First-principles data

orthorhombic TiSi2 (space group Fddd), C54 structure, axes b < a < c, in compression along [010], other stresses relaxed by RPBE => true compressive stress at 0.8% compression 2.32 GPa, true compressive stress at 2% compression 6.07 GPa, true compressive stress at 4% compression 12.9 GPa, true compressive stress at 6% compression 20.5 GPa, true compressive stress at 8% compression 28.4 GPa, true compressive stress at 10% compression 36.3 GPa
hexagonal SiC (space group P63mc), 4H structure, compressive strain applied along [2-1-10], other strain components free to relax by RPBE (remark: past the first instability in r2SCAN) => true compressive stress at 21% compression 122.3 GPa, true compressive stress at 22% compression 115.7 GPa
Ga2O3 (space group C2/m), β-gallia-type structure, axes b < c < a, β = 104°, in compression along [100], other stresses relaxed by PBEsol => true compressive stress at 7.5% compression 7.56 GPa, true compressive stress at 8% compression 7.67 GPa, true compressive stress at 8.5% compression 7.72 GPa, true compressive stress at 10% compression 7.46 GPa
cubic RuAl (space group Pm-3m), compression ∥ [111], all other σij = 0 by PBEsol (remark: past the first instability in r2SCAN) => true compressive stress at 12% compression 72.0 GPa, true compressive stress at 14% compression 91.6 GPa, true compressive stress at 16% compression 113.8 GPa, true compressive stress at 18% compression 138.4 GPa, true compressive stress at 20% compression 166.4 GPa, true compressive stress at 22% compression 199.0 GPa
cubic NiAl (space group Pm-3m), compression ∥ [110], all other σij = 0 by RPBE => true compressive stress at 12% compression 14.3 GPa, true compressive stress at 13% compression 14.3 GPa, true compressive stress at 14% compression 14.2 GPa, true compressive stress at 16% compression 12.9 GPa
tetragonal WSi2 (space group I4/mmm), C11b, compression ∥ [110], all other σij = 0 by r2SCAN => true compressive stress at 12% compression 76.5 GPa, true compressive stress at 14% compression 89.6 GPa
Al (space group Fm-3m), in compression along [111], other stresses relaxed by r2SCAN => true compressive stress at 12% compression 18.0 GPa
tetragonal MoSi2 (space group I4/mmm), C11b, compression ∥ [110], all other σij = 0 by r2SCAN (remark: past the first instability in r2SCAN) => true compressive stress at 16% compression 92.4 GPa, true compressive stress at 18% compression 94.7 GPa, true compressive stress at 19% compression 92.6 GPa, true compressive stress at 20% compression 84.6 GPa
cubic TiN (space group Fm-3m), compression ∥ [110], all other σij = 0 by r2SCAN (remark: past the first instability in r2SCAN) => true compressive stress at 26% compression 137.7 GPa, true compressive stress at 26.5% compression 134.4 GPa, true compressive stress at 27% compression 127.4 GPa, true compressive stress at 28% compression 126.7 GPa
orthorhombic NiSi (space group Pnma), MnP structure, setting with c > a > b, under uniaxial compressive stress along [010] by PBEsol (remark: not well converged with the k-mesh, so an early peak may not be real) => true compressive stress at 0.8% compression 0.67 GPa, true compressive stress at 2% compression 1.49 GPa, true compressive stress at 3% compression 2.10 GPa, true compressive stress at 4% compression 2.73 GPa, true compressive stress at 4.5% compression 2.81 GPa, true compressive stress at 4.8% compression 2.73 GPa
LiNbO3 (space group R3c), LiNbO3-type structure, in compression along [2-1-10], other stresses relaxed by PBEsol => true compressive stress at 0.8% compression 1.33 GPa, true compressive stress at 2% compression 3.44 GPa, true compressive stress at 4% compression 6.96 GPa, true compressive stress at 6% compression 10.4 GPa, true compressive stress at 8% compression 13.7 GPa, true compressive stress at 10% compression 16.5 GPa
cubic Ir (space group Fm-3m), compression ∥ [110], all other σij = 0 by PBEsol (remark: past the first instability in r2SCAN) => true compressive stress at 12% compression 130.0 GPa, true compressive stress at 14% compression 160.1 GPa, true compressive stress at 16% compression 190.0 GPa, true compressive stress at 17.4% compression 202.9 GPa, true compressive stress at 18% compression 201.4 GPa, true compressive stress at 18.5% compression 194.9 GPa
cubic C (space group Fd-3m), compression ∥ [110], all other σij = 0 by PBEsol => true compressive stress at 24% compression 424.9 GPa
rhombohedral Al2O3 (space group R-3c), corundum lattice, compressive loading in the [2-1-10] direction, remaining stresses relaxed to zero by PBEsol => true compressive stress at 0.8% compression 3.19 GPa, true compressive stress at 2% compression 8.03 GPa, true compressive stress at 4% compression 16.1 GPa, true compressive stress at 6% compression 23.9 GPa, true compressive stress at 8% compression 31.3 GPa, true compressive stress at 10% compression 37.8 GPa
CoSi2 (space group Fm-3m), fluorite-type structure, in compression along [100], other stresses relaxed by r2SCAN => true compressive stress at 0.8% compression 1.19 GPa, true compressive stress at 2% compression 3.17 GPa, true compressive stress at 4% compression 7.12 GPa, true compressive stress at 6% compression 12.0 GPa, true compressive stress at 8% compression 17.9 GPa, true compressive stress at 10% compression 25.2 GPa
HfO2 (space group P21/c), baddeleyite structure, axes a < b < c, β = 100°, in compression along [100], other stresses relaxed by RPBE => true compressive stress at 0.8% compression 1.87 GPa, true compressive stress at 2% compression 4.59 GPa, true compressive stress at 4% compression 8.81 GPa, true compressive stress at 6% compression 12.4 GPa, true compressive stress at 8% compression 15.4 GPa, true compressive stress at 10% compression 17.3 GPa
Si (space group Fd-3m), in compression along [110], other stresses relaxed by PBEsol => true compressive stress at 0.8% compression 1.28 GPa, true compressive stress at 2% compression 3.29 GPa, true compressive stress at 4% compression 6.79 GPa, true compressive stress at 6% compression 10.4 GPa, true compressive stress at 8% compression 13.7 GPa, true compressive stress at 10% compression 16.3 GPa
SiO2 (space group P3121), α-quartz structure, in compression along [2-1-10], other stresses relaxed by r2SCAN => true compressive stress at 0.8% compression 0.62 GPa, true compressive stress at 2% compression 1.58 GPa, true compressive stress at 4% compression 3.25 GPa, true compressive stress at 6% compression 5.04 GPa, true compressive stress at 8% compression 6.97 GPa, true compressive stress at 10% compression 8.81 GPa
cubic Cu (space group Fm-3m), compression ∥ [100], all other σij = 0 by r2SCAN => true compressive stress at 8% compression 3.68 GPa, true compressive stress at 8.3% compression 3.69 GPa, true compressive stress at 8.6% compression 3.70 GPa, true compressive stress at 10% compression 3.60 GPa, true compressive stress at 12% compression 3.13 GPa
hexagonal Si3N4 (space group P63/m), β-Si3N4 structure, uniaxial compression along [2-1-10], all other stress components relaxed by r2SCAN => true compressive stress at 12% compression 34.5 GPa, true compressive stress at 14% compression 38.0 GPa, true compressive stress at 14.2% compression 38.1 GPa
hexagonal GaN (space group P63mc), wurtzite-type, compressed along [10-10] with transverse and shear stresses relaxed to zero by r2SCAN => true compressive stress at 12% compression 32.6 GPa, true compressive stress at 14% compression 35.9 GPa, true compressive stress at 16% compression 37.5 GPa, true compressive stress at 17% compression 37.4 GPa
LiTaO3 (space group R3c), LiNbO3-type structure, in compression along [2-1-10], other stresses relaxed by RPBE => true compressive stress at 0.8% compression 1.42 GPa, true compressive stress at 2% compression 3.64 GPa, true compressive stress at 4% compression 7.39 GPa, true compressive stress at 6% compression 11.0 GPa, true compressive stress at 8% compression 14.4 GPa, true compressive stress at 10% compression 17.6 GPa
GaAs (space group F-43m), in compression along [111], other stresses relaxed by PBEsol (remark: past the first instability in r2SCAN) => true compressive stress at 20% compression 19.1 GPa, true compressive stress at 22% compression 16.3 GPa
Ge (space group Fd-3m), in compression along [110], other stresses relaxed by RPBE => true compressive stress at 12% compression 15.5 GPa, true compressive stress at 13% compression 16.4 GPa, true compressive stress at 14% compression 16.7 GPa, true compressive stress at 15% compression 16.4 GPa, true compressive stress at 16% compression 15.1 GPa